Computed values

Within Kwant, on bands from HSE06 with spin-orbit coupling, the rubidium tin oxide Rb2SnO2 (#2) is found to have a peak forward tunneling current density of -5.5 log₁₀ of A/cm², a tunnelling resistance at zero bias of 3.4 log₁₀ of Ω cm² and a tunnelling current at a reverse bias of 0.3 V of -1.9 log₁₀ of A/cm².
Within Kwant, on bands from HSE06 with spin-orbit coupling, Sr3Sb2Te2S4 (#166) is found to have a peak forward tunneling current density of 1.1 log₁₀ of A/cm², a tunnelling resistance at zero bias of -2 log₁₀ of Ω cm² and a tunnelling current at a reverse bias of 0.3 V of -0.27 log₁₀ of A/cm².
Within Kwant, on bands from HSE06 with spin-orbit coupling, In2TeSe4 (#87) (remark: or less, for an indirect gap, without phonons) is found to have a peak forward tunneling current density of -6 log₁₀ of A/cm².
Within Kwant, on bands from HSE06 with spin-orbit coupling, stannite Cu2CdSiTe4 (I-42m) is found to have a peak forward tunneling current density of 2.5 log₁₀ of A/cm², a tunnelling resistance at zero bias of -4.2 log₁₀ of Ω cm² and a tunnelling current at a reverse bias of 0.3 V of 4.67 log₁₀ of A/cm².
Within Kwant, on bands from HSE06 with spin-orbit coupling, the zinc platinum oxide Zn2PtO4 (#74) (remark: or less, for an indirect gap, without phonons) is found to have a peak forward tunneling current density of -6 log₁₀ of A/cm² and a tunnelling current at a reverse bias of 0.3 V of -6 log₁₀ of A/cm².
rutile SnO2 (#136) was studied in Kwant, on bands from HSE06 with spin-orbit coupling (remark: or less), where its peak forward tunneling current density equals -6 log₁₀ of A/cm² and its tunnelling current at a reverse bias of 0.3 V equals -6 log₁₀ of A/cm².
Within Kwant, on bands from HSE06 with spin-orbit coupling, delafossite CuInO2 (remark: or less, for an indirect gap, without phonons) is found to have a peak forward tunneling current density of -6 log₁₀ of A/cm² and a tunnelling current at a reverse bias of 0.3 V of -6 log₁₀ of A/cm².
Within Kwant, on bands from HSE06 with spin-orbit coupling, half-Heusler HfNiSn (F-43m) (remark: for an indirect gap, without phonons) is found to have a peak forward tunneling current density of -5.2 log₁₀ of A/cm², a tunnelling resistance at zero bias of 3.11 log₁₀ of Ω cm² and a tunnelling current at a reverse bias of 0.3 V of -1.4 log₁₀ of A/cm².
Cu3Mg2SbO6 (#167) was studied in Kwant, on bands from HSE06 with spin-orbit coupling (remark: or less), where its peak forward tunneling current density equals -6 log₁₀ of A/cm².
Within Kwant, on bands from HSE06 with spin-orbit coupling, the zinc vanadium nitride Zn2VN3 (#36) (remark: or less, for an indirect gap, without phonons) is found to have a peak forward tunneling current density of -6 log₁₀ of A/cm² and a tunnelling current at a reverse bias of 0.3 V of -6 log₁₀ of A/cm².
wurtzite GaN (#186) was studied in Kwant, on bands from HSE06 with spin-orbit coupling (remark: or less), where its peak forward tunneling current density equals -6 log₁₀ of A/cm².
Within Kwant, on bands from HSE06 with spin-orbit coupling, Cs2SnO2 (P-1) is found to have a peak forward tunneling current density of -5.9 log₁₀ of A/cm², a tunnelling resistance at zero bias of 3.8 log₁₀ of Ω cm² and a tunnelling current at a reverse bias of 0.3 V of -2.2 log₁₀ of A/cm².